Calculated properties

compound & case & theory & remark & harmonic wavenumber of the band's lowest mode [cm-1] & harmonic wavenumber of the band's highest mode [cm-1] \\
\hline
OH-terminated α-cristobalite SiO2(101) with 4.9 single Si-OH groups per nm² & band of the Si-O stretch of OH bonded to Si (mixed with the motion of the slab's own bonds; the higher in wavenumber of 2 such; 2 modes per cell) at the reacting site after the step O-SiMe3* + AlMe3 → O-AlMe2* + SiMe4 (earlier: SiMe3(NMe2) binds at O-H and loses NMe2 as HNMe2), cell area 1.6 nm² & r2SCAN+rVV10 & such values missed their lab check in r2SCAN+rVV10; the product may have lower forms & 965 & 983 \\
β-phase Si3N4 (0001) surface with areal densities of 6.0 NH2/nm² and 6.0 NH/nm² & band of the rock of CH3 bonded to N (the lower in wavenumber of 2 such; 2 modes per cell) at the reacting site before the step N-Hf(NH2)(NEtMe)2* + NH3 → N-Hf(NH2)2(NEtMe)* + HNEtMe (earlier: Hf(NEtMe)4 binds at N-H and loses NEtMe as HNEtMe, then NH3 replaces the grafted group's NEtMe with NH2, releasing HNEtMe), cell area 1.5 nm² & r2SCAN+rVV10 & such values missed their lab check in r2SCAN+rVV10 & 1112 & 1120 \\
Ru(0001) with a (2×2) O adlayer at quarter-monolayer coverage in hcp hollows & band of the rock of CH3 bonded to O (2 modes per cell) at the reacting site after the step MeOH → OMe* + H* (MeOH dissociates at a bond to H), cell area 1.0 nm² & r2SCAN+rVV10 & such values missed their lab check in r2SCAN+rVV10; the product may have lower forms & 1146 & 1154 \\